DFT results

r2SCAN meta-GGA predicts that InAcF₆ (#225) has a nearest neighbours (In–F) of 2.08 Å and a nearest neighbours (Ac–F) of 2.42 Å.

r2SCAN meta-GGA gives CoNiPt (P21/m) a sizes of spin moments (with spin-orbit coupling, Co) of 2.08 μB, a sizes of spin moments (with spin-orbit coupling, Ni) of 0.91 μB, a sizes of spin moments (with spin-orbit coupling, Pt) of 0.35 μB and a net spin moment (with spin-orbit coupling) of 3.10 μB per formula unit.